## CsAsS (space group C2/m)
r2SCAN results
r²SCAN bandgap excluding SOC: 0.71 eV

## Sr4PdBi2Sb2 (strontium palladium bismuth antimonide) (space group C2/m)
r²SCAN+rVV10 results
unscreened plasma frequency: 0.84 eV
root mean square (RMS) electron velocity on the Fermi surface: 3.91 ×10⁵ m/s
ρ0 × λ: 283 ×10⁻¹⁶ Ω m²
lowest plasma frequency ωp: 0.63 eV
largest principal value of ωp: 1.05 eV
figure of merit ρλ along the optimal transport axis: 187 ×10⁻¹⁶ Ω m²

## intermetallic Co2ZrIn (space group P63/mmc)
r2SCAN results
largest spin magnetic moment in an atom-centered sphere: 1.44 μB
stabilization energy of the best altermagnetic state over the best competing magnetic state: -114 meV per magnetic atom

## intermetallic ScZr2Ag (space group P4mm)
r2SCAN results
remark: metallic, and in good metals electrons carry most of the heat
electronic thermal conductivity κe at 300 K estimated using the Wiedemann-Franz law: 7.5 W/m·K
K/G: 2.18
P-wave velocity VP: 4.70 km s⁻¹
speed of sound (transverse waves): 2.50 km s⁻¹
Debye-averaged speed of sound: 2.80 km s⁻¹
Debye temperature: 298 K
minimum lattice thermal conductivity κ_min: 0.69 W/m·K

## intermetallic Sc12MgFe6 (space group Im-3)
r2SCAN results
local magnetic moment on Sc: -0.20 μB
local magnetic moment on Mg: -0.04 μB
local magnetic moment on Fe: 2.07 μB

## MnCrP2O8 (space group P1)
r²SCAN+U results
effective mass of electrons: 3.20 mₑ

## intermetallic Ta5Nb4 (space group Fmmm)
r2SCAN results
remark: metallic, and in good metals electrons carry most of the heat
K/G: 3.68
P-wave velocity VP: 4.46 km s⁻¹
speed of sound (transverse waves): 1.99 km s⁻¹
Debye-averaged speed of sound: 2.25 km s⁻¹
Debye temperature: 255 K
minimum lattice thermal conductivity κ_min: 0.68 W/m·K

## Ca5Si2Te2 (space group Cmce)
r²SCAN+rVV10 shifted to the HSE06 gap results
calculated energy difference ΔE (absorption onset minus band gap): 0.17 eV
threshold energy for direct absorption of 10 per micrometer: 1.80 eV
linear absorption coefficient (direct transitions, 589 nm): 10 per μm
ideal solar cell efficiency η (thickness L = 0.5 μm, direct absorption): 26.0 %

## C10H14Cl2N4O7P2 (space group C2/c)
r²SCAN+rVV10 results
E above hull: 172 meV/atom
energy of cohesion: 4.74 eV atom⁻¹
ρ: 1.82 g/cm3

## post-perovskite IrNaO3, 193Ir nuclear gamma resonance (NGR) spectrum
r2SCAN results
isomeric shift of iridium referred to Ir metal: 0.04 mm/s

## Y3O2N (space group Pnma)
r2SCAN results
ε″ (interband, 3 eV): 0.50
ε″ (interband, 5 eV): 2.2

## intermetallic Zr3VFe4 (space group P4/mmm)
r2SCAN results
avg. Im ε_inter for λ from 800 to 2500 nm: 30

## intermetallic Pd8AuAl2 (space group Immm)
r2SCAN results
unscreened Drude plasma frequency ħω_p: 4.28 eV
lowest bare plasma energy over all polarisations: 4.10 eV
Q_LSP (−ε′/ε″) at 633 nm: 0.40
solar absorptance αs (opaque): 35 %
visible transmittance T_vis at a film thickness of 10 nm: 24 %
spectral width of the indefinite-permittivity range: 0.00 eV

## LiMnCrO4 (lithium manganese chromium oxide) (space group Imma)
r²SCAN+U results
DOS effective mass md* of the conduction band: 3.4 mₑ
CB effective density of states at 300 K: 1.6e+20 per cm³
CB1–CB2 separation within the CBM spin channel: 0.00 eV
hole mass: 3.6 mₑ
valence-band density-of-states effective mass: 7.1 mₑ
effective valence band density of states (300 K): 4.7e+20 per cm³

## PbTl2TeO8 (space group P2/m)
r2SCAN results
shortest Te–O distance: 1.93 Å
shortest Pb–O distance: 2.06 Å
shortest Tl–O distance: 2.19 Å

## KTlBr4 (potassium thallium bromide) (space group Pnna)
r2SCAN results
r²SCAN bandgap excluding SOC: 2.10 eV

## CaAu5Ge2 (calcium gold germanide) (space group Immm)
r2SCAN results
shortest Au–Ge distance: 2.47 Å
shortest Ca–Au distance: 3.36 Å

## intermetallic La8Mg3Co2 (space group C2/m)
r2SCAN results
magnetic moment: 0.00 μ_B/atom

## Ba3Be2O5 (barium beryllium oxide) (space group P21/c)
r²SCAN with spin–orbit coupling results
SOC-induced valence-band spin splitting: 0.00 meV
VB spin-splitting coefficient α: 0.00 eV Å
spin-orbit-induced spin splitting in the conduction band: 0.00 meV
CB spin-splitting coefficient α: 0.00 eV Å

## BaRu2Sb2 (space group I4/mmm)
r²SCAN+rVV10 results
calculated E_gap: 0.00 eV

## CsLi2F3 (space group Cmcm)
r²SCAN shifted to the HSE06 gap results
na(589 nm): 1.43
refractive index nb at 589 nm: 1.43
refractive index along the c axis at 589 nm: 1.42

## intermetallic Y2RuGa2 (space group C2/m)
r2SCAN results
volume-normalised absorption cross-section of a small spherical particle in water over 400–700 nm: 20 μm²/μm³
volume-normalised absorption cross-section of a small spherical particle in water over 700–1350 nm: 5.5 μm²/μm³

## VMo2CoP4 (vanadium molybdenum cobalt phosphide) (space group P-3m1)
r2SCAN results
unscreened plasma frequency: 3.00 eV
root mean square (RMS) electron velocity on the Fermi surface: 3.31 ×10⁵ m/s
ρ0 × λ: 19.5 ×10⁻¹⁶ Ω m²
lowest plasma frequency ωp: 2.61 eV
largest principal value of ωp: 3.65 eV
figure of merit ρλ along the optimal transport axis: 15.9 ×10⁻¹⁶ Ω m²

## BaHf2O5 (barium hafnium oxide) (space group C2/m)
r2SCAN results
single-crystal elastic constant C44: 81.6 GPa
single-crystal elastic constant C55: 47.6 GPa
single-crystal elastic constant C66: 58.0 GPa
single-crystal elastic constant C15: 0.8 GPa
single-crystal elastic constant C25: -7.5 GPa
single-crystal elastic constant C35: -11.4 GPa